TiTaN3 (space group C2/m) / r2SCAN meta-GGA / theoretical min. direct gap 1.76 eV